DFT results

| Formula | Symmetry | System | Method | Remark | Result |
|---|---|---|---|---|---|
| PtGaF6 | C2/m | - | rVV10 | without LO-TO splitting | highest-frequency Γ mode without LO–TO splitting 535 cm^-1 |
| KSrBiBr6 | P312 | - | HSE06 | - | computed E_g 4.51 eV |
| CuGaC4N4 | P-43m | uniaxial strain ε = +1.5% along [111] | PBEsol | - | ε(0) 3.4 |
| Ca4N2ClI | R-3m | - | GAM | without LO-TO splitting | highest-frequency Γ mode without LO–TO splitting 454 cm^-1 |
| ordered AlAs0.8Sb0.2 | I-4m2 | - | optB88-vdW | - | computed minimum vertical band gap 1.353 eV |
| Ti3C2N | P-3m1 | +2.4% uniaxial deformation along [1-100], cell otherwise fixed | GFN1-xTB (tight binding) | - | E(ε) − E(0) 7.409 meV atom⁻¹; uniaxial stress (+ tensile, − compressive) 9.557 GPa |
| BaLaAu2As2 | P-3m1 | - | r²SCAN | - | average DOS within approximately ±0.2 eV of the Fermi level 0.417 states/eV per atom; unscreened plasma energy averaged over polarisation directions 2.577 eV; free-carrier plasma energy in the ab plane 3.143 eV; c-axis Drude plasma frequency 0.407 eV; product of resistivity and electron mean free path, averaged over directions 29.61 10⁻¹⁶ Ω m²; in-plane ρλ product 20.05 10⁻¹⁶ Ω m² |
| L12 VRh3 | - | +1.5% uniaxial deformation along [111], cell otherwise fixed | HSE06 | - | average DOS within approximately ±0.2 eV of the Fermi level 0.392 states/eV per atom; ⟨v_F⟩ 6.397 10⁵ m/s; E(ε) − E(0) 5.283 meV atom⁻¹; uniaxial stress (+ tensile, − compressive) 8.365 GPa |
| PGaO2S | P4mm | - | HSE06+D3 | - | computed E_g 1.11 eV |
| CaHg2Sb2 | P-3m1 | - | PET-OMAD-S (machine-learned potential) | - | E_form -0.34 eV/atom |
| HfSnS3Te | P3m1 | - | r2SCAN+rVV10 | without LO-TO splitting | highest-frequency Γ mode without LO–TO splitting 319 cm^-1 |
| Sc6AsPS4 | C2/m | - | PBEsol | without LO-TO splitting | highest-frequency Γ mode without LO–TO splitting 343 cm^-1 |